Computed values

Formula	Symmetry	Functional	ε_inf	Ionic part of the relative permittivity	Index of refraction (n)	Birefringence Δn	sub-bandgap reflectance	Electronic polarizability volume [Å³ per formula unit]
Ca5Ga6O14	#36	r²SCAN	3.23	7.26	1.80	0.005	0.081	34.5